Simulation summary

formula; space group; system; functional; remark; result
monoclinic hafnia; -; W–vacancy defect pair (W_Hf–V_O), O site with Hf coordination number 3 and average bond distance 2.08 Å, supercell moment 2 μB for charge 0, 3 μB for charge -1, metastable atomic arrangement for charge 0; HSE06 hybrid DFT; "the host also self-traps holes; such energies were too low in their lab check"; "vertical emission energy for recombination of a valence band hole with the defect in charge state -1 3.31 eV; optical ionization energy (vertical) for hole detrapping from charge 0 5.35 eV"
Ti2AlC; P63/mmc; Ni migration by the vacancy mechanism, on Al's site, paired with a vacancy of Al; PBEsol on r2SCAN geometries; not checked against measurements; solute–vacancy binding energy (positive = attractive) 0.23 eV